{"formula": "LaGaN2", "sg": "P3121", "case": "-3.6% uniaxial strain along [0001], other dimensions held", "xc": "DFT (r2SCAN)", "conduction-band effective mass [m_e]": 1.16}
{"formula": "urea (CH4N2O)", "sg": "P-421m", "case": "at 3 GPa", "xc": "DFT-LDA", "remark": "doubtful", "conduction-band effective mass [m_e]": 0.76}
{"formula": "MgZn2Cl6", "sg": "C2/m", "case": "-0.75% biaxial strain in the (001) plane", "xc": "hybrid DFT (HSE06)", "conduction-band effective mass [m_e]": 0.41}
{"formula": "thallium nitrite", "sg": "P3121", "case": "+2.4% biaxial strain in the (0001) plane, other dimensions held", "xc": "SG4", "conduction-band effective mass [m_e]": 1.14}
{"formula": "HZO", "sg": "P-4m2", "case": "-1.2% biaxial strain in the (001) plane", "xc": "DFT (PBEsol)", "conduction-band effective mass [m_e]": 0.84}
{"formula": "yttrium oxyiodide", "sg": "R-3m", "case": "+2.4% biaxial strain in the (0001) plane, other dimensions held", "xc": "rev-vdW-DF2", "conduction-band effective mass [m_e]": 1.30}
{"formula": "Cu4InGaAl2S8", "sg": "Amm2", "xc": "GLLB-SC", "conduction-band effective mass [m_e]": 0.23}
{"formula": "MgZn3S2Se2", "sg": "Fmm2", "xc": "DFT (PBEsol)", "conduction-band effective mass [m_e]": 0.15}
{"formula": "C18H12N4", "sg": "P-1", "case": "at 0.5 GPa", "xc": "r2SCAN+D3(BJ)", "conduction-band effective mass [m_e]": 1.16}
{"formula": "LiCa2AgCl6", "sg": "R3", "case": "-1% biaxial strain in the (0001) plane", "xc": "DFT (r2SCAN)", "conduction-band effective mass [m_e]": 0.53}
{"formula": "Zn2Sc3AlO8", "sg": "R-3m", "xc": "DFT (PBEsol)", "conduction-band effective mass [m_e]": 0.38}
{"formula": "C6H6IP", "sg": "P21/m", "xc": "r2SCAN+D3(BJ)", "conduction-band effective mass [m_e]": 1.30}
{"formula": "Ba2InO3Br", "sg": "P4/nmm", "xc": "DFT (r2SCAN)", "conduction-band effective mass [m_e]": 0.36}
{"formula": "Ga3Al2P3As2", "sg": "R3m", "xc": "DFT (PBEsol)", "remark": "doubtful", "conduction-band effective mass [m_e]": 0.37}
{"formula": "ZnGa2SnN4", "sg": "Pm", "xc": "hybrid DFT (HSE06)", "conduction-band effective mass [m_e]": 0.16}
{"formula": "C5H4O3", "sg": "P21/c", "case": "at 6 GPa", "xc": "vdW-DF2", "remark": "doubtful", "conduction-band effective mass [m_e]": 2.43}